{"compound": "Bi3PtO7", "space_group": "C2221", "system": "(010) surface, ending in half a plane of O over 2 Bi, half a plane of O and 4 O", "method": "DFT-r2SCAN", "outer atoms move out from slab middle (O) [Å]": -0.23}
{"compound": "cubic Sc2O3", "space_group": "Ia-3", "system": "Mn on Sc's site, site 24d at 0.29 0 0.25", "method": "r²SCAN with HSE06 band edges", "transition level above valence band (+2/+1) [eV]": 0.52, "transition level below conduction band (+2/+1) [eV]": 5.18, "transition level above valence band (+1/0) [eV]": 2.28, "transition level below conduction band (+1/0) [eV]": 3.41, "transition level above valence band (0/-1) [eV]": 3.29, "transition level below conduction band (0/-1) [eV]": 2.41}
{"compound": "monoclinic hafnium oxide", "space_group": "P21/c", "system": "silicon replacing hafnium next to the nitrogen interstitial (Si_Hf–N_i)", "method": "DFT-HSE06", "remark": "shallow levels aren't counted", "highest stable charge [e]": 5}
{"compound": "Sc2ZrO", "space_group": "P63/mmc", "system": "(10-10) surface, ending in Zr (out of Sc2Zr) over 2 Sc (out of Sc2Zr) and 2 O", "method": "DFT-r2SCAN", "work function [eV]": 3.51}
{"compound": "CuAu-I In0.5Al0.5As", "system": "aluminum vacancy (VAl)", "method": "r²SCAN+rVV10 with HSE06 band edges", "remark": "further charges may be stable", "zero phonon line (hole capture at charge 0) [eV]": 0.94, "relaxation energy (hole capture at charge 0) [eV]": 0.27, "emission peak if radiative (hole capture at charge 0) [eV]": 0.67, "emission width at 300 K (hole capture at charge 0) [eV]": 0.29}
{"compound": "rhombohedral iridium trifluoride (IrF3)", "space_group": "R-3c", "system": "sulfur replacing fluorine (SF)", "method": "r²SCAN with HSE06 band edges", "emission width at 300 K (hole capture at charge -1) [eV]": 0.25}
{"compound": "orthorhombic BaTb2S4", "space_group": "Pnma", "system": "terbium vacancy (VTb), Wyck. 4c, x/a = 0.07, y/b = 0.25, z/c = 0.39", "method": "r²SCAN+rVV10 with HSE06 band edges", "remark": "further charges may be stable", "emission width at 300 K (electron capture at charge -2) [eV]": 0.39}
{"compound": "PbOsO3", "space_group": "Fd-3m", "system": "dilute Al solute", "method": "DFT-r2SCAN", "remark": "it replaces Os", "heat of solution at saturation [eV]": -0.13, "change of volume [Å³ per solute atom]": -3.9}
{"compound": "tetragonal MgNi2O4(110) surface", "space_group": "I41/a", "system": "a half-occupied layer of Mg termination above O, from the bulk band edges", "method": "DFT-HSE06", "ionization energy [eV]": 6.21}
{"compound": "rhombohedral Na4CdU3N8", "space_group": "R-3m", "system": "nitrogen self-interstitial (N_i), Δμ from equilibrium with the host's decomposition products", "method": "r²SCAN with HSE06 band edges", "formation energy with Fermi level in mid gap [eV]": 1.50}
{"compound": "monoclinic AgAlSeS(11-1) surface", "space_group": "Cc", "system": "Ag termination above S, from the bulk band edges", "method": "DFT-HSE06", "ionization energy [eV]": 6.37}
{"compound": "Pt2SnS6", "space_group": "C2/m", "system": "Sn on S's site, site 4i at 0.32 0 0.42", "method": "r²SCAN+rVV10 with HSE06 band edges", "remark": "further charges may be stable", "unpaired electrons (charge -1)": 1}
{"compound": "monoclinic C6H18N2O6S2Zn(110) surface", "space_group": "C2/c", "system": "H termination above C, O (out of HO), H (out of HO), Zn and S, from the bulk band edges", "method": "DFT-HSE06", "ionization energy [eV]": 7.03}
{"compound": "orthorhombic platinum tetrafluoride (PtF4)", "space_group": "Fdd2", "system": "(010) surface, a half-occupied layer of F termination above a half-occupied layer of F and Pt, from the bulk band edges", "method": "DFT-HSE06", "ionization energy [eV]": 12.39}
{"compound": "orthorhombic ordered In0.2Al0.8Sb", "space_group": "Imm2", "system": "antimony antisite on the indium site (SbIn)", "method": "r²SCAN+rVV10 with HSE06 band edges", "transition level above valence band (-1/-2) [eV]": 1.47, "transition level below conduction band (-1/-2) [eV]": 0.13}
{"compound": "cubic Li3TlTiS4", "space_group": "P-43m", "system": "niobium replacing titanium (NbTi)", "method": "r²SCAN+rVV10 with HSE06 band edges", "zero phonon line (hole capture at charge 0) [eV]": 2.62, "relaxation energy (hole capture at charge 0) [eV]": 0.38, "mean phonon energy (hole capture at charge 0) [meV]": 51, "lower bound on the Huang Rhys factor (hole capture at charge 0)": 7.5, "classical barrier to nonradiative capture (hole capture at charge 0) [eV]": 3.27, "emission peak if radiative (hole capture at charge 0) [eV]": 2.23}
{"compound": "orthorhombic lithium indium diselenide", "system": "indium vacancy (VIn)", "method": "r²SCAN+rVV10 with HSE06 band edges", "remark": "further charges may be stable", "emission width at 300 K (electron capture at charge +2) [eV]": 0.45}
{"compound": "hexagonal FeNiP", "space_group": "P-62m", "system": "neutral phosphorus vacancy (VP), 2d (1/3, 2/3, z) with z = 0.5, P-rich chemical potentials", "method": "DFT-r2SCAN", "defect formation energy [eV]": 2.27}
{"compound": "monoclinic KBiP2S6(100) surface", "space_group": "P21", "system": "S termination above S, from the bulk band edges", "method": "DFT-HSE06", "ionization energy [eV]": 6.54}
{"compound": "Co4Ni", "space_group": "I4/m", "system": "(110) surface, ending in half a plane of Ni over Co", "method": "DFT-r2SCAN", "outer atoms move out from slab middle (Ni) [Å]": -0.14}
{"compound": "monoclinic ordered Ta0.5Nb0.5S2", "space_group": "Pm", "method": "r²SCAN+rVV10", "nearest neighbours (Ta–S) [Å]": 2.46, "nearest neighbours (Nb–S) [Å]": 2.48}
{"compound": "tetragonal Ag4CuF5(110) surface", "space_group": "I4/m", "system": "a half-occupied layer of F termination above CuF", "method": "DFT-r2SCAN", "work function [eV]": 6.94}
{"compound": "cubic perovskite strontium metasilicate", "system": "lanthanum replacing strontium (LaSr)", "method": "r²SCAN with HSE06 band edges", "transition level above valence band (+1/0) [eV]": 4.70, "transition level below conduction band (+1/0) [eV]": 0.01}
{"compound": "YInF6", "space_group": "Fm-3m", "system": "F vacancy", "method": "r²SCAN with HSE06 band edges", "transition level above valence band (+1/0) [eV]": 5.89, "transition level below conduction band (+1/0) [eV]": 2.41, "transition level above valence band (0/-1) [eV]": 6.29, "transition level below conduction band (0/-1) [eV]": 2.00}